[r²SCAN with half a core hole] amorphous InGaZnO4 of low density (5.53 g/cm³), mean spectrum of 8 random O atoms, defect-free, quenched sample 2, 1 eV broadening, energy scale calibrated to ZnO's measured peak (remark: not checked against measurements; a learned potential made the glass): oxygen K-edge photoabsorption cross section at peak 1 of 3 = 0.99 Mb, σ_abs at O K-edge peak 2 of 3 = 0.85 Mb, σ_peak (O K-edge XAS, peak 3 of 3) = 0.47 Mb
[HSE06-D3(BJ)//r²SCAN+rVV10] amorphous SiO2 surface with an OH density of 4.1 nm⁻², SnCl4 adsorbed, simulation cell cross-section 1.45 nm² (remark: not checked against measurements; one patch of a glass that a learned potential made; the slab has a lower form): molecular adsorption energy (negative if bound) = -0.83 eV